DFT results

Calculations on Ba4Sr2Se3Te3 (P-1) with DFT (r2SCAN) yield a hole conductivity effective mass (directional harmonic mean) of 0.489 m₀, a maximum phonon frequency at Γ (simulation cell) of 131.7 cm-1 and a ΔE_mix vs. R-3m Ba2SeTe and R-3m Sr2SeTe of 12.74 meV/atom.

Calculations on TlRbHgTe (F-43m) with DFT (r2SCAN) yield a hole conductivity effective mass (directional harmonic mean) of 1.075 m₀ and a median photon energy hν for optical transitions of 2.945 eV.

Calculations on SrPbCu4O4 (I-4m2) with TM (remark: doubtful: the cell isn't fully relaxed) yield a hole conductivity effective mass (directional harmonic mean) of 0.783 m₀ and a ΔE_mix vs. I41/amd SrCu2O2 and I41/amd PbCu2O2 of -10.94 meV/atom.

Calculations on CsScTe2 (P63/mmc) with DFT-PBEsol yield a hole conductivity effective mass (directional harmonic mean) of 0.327 m₀, a G_Hill of 18.48 GPa, a Young's modulus (Voigt–Reuss–Hill average) of 46.50 GPa, a stiffness matrix element C11 of 51.19 GPa and a stiffness matrix element C12 of 19.94 GPa.

Calculations on HfSnS4 (C2/c) with SOGGA yield a hole conductivity effective mass (directional harmonic mean) of 0.839 m₀.

With TASK, we obtain for CaMgAsBr (P4/nmm) a hole conductivity effective mass (directional harmonic mean) of 0.993 m₀.

Calculations on Mg6S5Se (P-3m1) with TASK yield a hole conductivity effective mass (directional harmonic mean) of 0.583 m₀.

Calculations on ordered In0.2Al0.8N (R-3m) with DFT-PBEsol (remark: doubtful) yield a hole conductivity effective mass (directional harmonic mean) of 0.644 m₀.

Calculations on MgHg3Zn2S2Se4 (P1) with DFT (r2SCAN) yield a hole conductivity effective mass (directional harmonic mean) of 0.215 m₀, a maximum phonon frequency at Γ (simulation cell) of 332.0 cm-1 and a ΔE_mix vs. Imm2 Mg2ZnSSe2 and Imm2 Hg2ZnSSe2 of 2.196 meV/atom.

With EV93, we obtain for LaCuO2 (P63/mmc) (remark: doubtful) a hole conductivity effective mass (directional harmonic mean) of 2.261 m₀.

With DFT (r2SCAN), we obtain for CsKAgSb (P21/m) a hole conductivity effective mass (directional harmonic mean) of 5.257 m₀.

Calculations on RbAlTe2 (I4/mcm) with SG4 yield a hole conductivity effective mass (directional harmonic mean) of 0.647 m₀, a G_Hill of 12.16 GPa, a Young's modulus (Voigt–Reuss–Hill average) of 30.04 GPa, a stiffness matrix element C11 of 31.68 GPa and a stiffness matrix element C12 of 11.04 GPa.

Calculations on Zn4SeTe3 (P3m1) with PBEsol+SOC (remark: doubtful: the gap is so narrow that the bands may be inverted) yield a hole conductivity effective mass (directional harmonic mean) of 0.123 m₀.

Calculations on CaAl2C2 (P-3m1) with DFT-PBEsol yield a hole conductivity effective mass (directional harmonic mean) of 0.461 m₀, a G_Hill of 113.0 GPa, a Young's modulus (Voigt–Reuss–Hill average) of 263.1 GPa, a stiffness matrix element C11 of 306.8 GPa and a stiffness matrix element C12 of 63.80 GPa.

With EV93, we obtain for Cd2HgZn3Se6 (P3m1) a hole conductivity effective mass (directional harmonic mean) of 0.350 m₀.

Calculations on ordered MgS0.2Te0.8 (R3m) with r2SCAN+D4 yield a hole conductivity effective mass (directional harmonic mean) of 0.546 m₀.

Calculations on CaTeF6 (Fm-3m) with DFT-PBEsol yield a hole conductivity effective mass (directional harmonic mean) of 1.289 m₀, a G_Hill of 20.95 GPa, a Young's modulus (Voigt–Reuss–Hill average) of 55.90 GPa, a stiffness matrix element C11 of 145.8 GPa and a stiffness matrix element C12 of 11.36 GPa.

With TASK, we obtain for KGaSe2 (C2/c) a hole conductivity effective mass (directional harmonic mean) of 1.525 m₀.

Calculations on Ca4Zn2SbAsBi2 (Cm) with DFT (r2SCAN) yield a hole conductivity effective mass (directional harmonic mean) of 0.154 m₀.

With DFT (r2SCAN), we obtain for KCaScF6 (P-6) (remark: doubtful) a hole conductivity effective mass (directional harmonic mean) of 5.820 m₀.

Calculations on ordered AlP0.75As0.25 (R3m) with DFT (r2SCAN) yield a hole conductivity effective mass (directional harmonic mean) of 0.364 m₀.

With DFT (r2SCAN), we obtain for CaGeAs2O8 (C2/m) (remark: doubtful) a hole conductivity effective mass (directional harmonic mean) of 1.938 m₀.

Calculations on Rb2TlAsO4 (Imm2) with mBEEF (remark: doubtful) yield a hole conductivity effective mass (directional harmonic mean) of 1.629 m₀.

Calculations on AlAsGeSe (P3m1) with r2SCAN+D3(BJ) yield a hole conductivity effective mass (directional harmonic mean) of 0.353 m₀.